Computed values

compound; case; functional; remark; result
adsorbate-free Mo(110); "reaction F* + BF2* → BF3 (ligand's removal by a reducing agent's fragment; following BF3 → BF2* + F*; the grafted B is bonded to two Mo of the surface), surface cell area 1.12 nm²"; r²SCAN+rVV10; -; "transition-state interatomic distance of the B–F bond made in the reaction 1.84 Å; TS bond length of the shorter of the two B–Mo bonds that are cleaved 2.46 Å; TS bond length of the longer of the two B–Mo bonds that are cleaved 2.59 Å; length of the shortest of 4 scissile F–Mo bonds in the TS geometry 2.17 Å; length of the longest of 4 scissile F–Mo bonds in the TS geometry 3.31 Å; lower bound on the imaginary frequency of the transition state 288 cm^-1"
adsorbate-free Rh(111); "reaction F* + BF2* → BF3 (ligand's removal by a reducing agent's fragment; following BF3 → BF2* + F*; the grafted B is bonded to two Rh of the surface), surface cell area 0.99 nm²"; r²SCAN+rVV10; r2SCAN+rVV10's magnetism here may be an artefact; "transition-state interatomic distance of the B–F bond made in the reaction 2.08 Å; TS bond length of the shorter of the two B–Rh bonds that are cleaved 3.12 Å; TS bond length of the longer of the two B–Rh bonds that are cleaved 3.42 Å; length of the shortest of 3 scissile F–Rh bonds in the TS geometry 2.21 Å; length of the longest of 3 scissile F–Rh bonds in the TS geometry 2.86 Å; lower bound on the imaginary frequency of the transition state 229 cm^-1"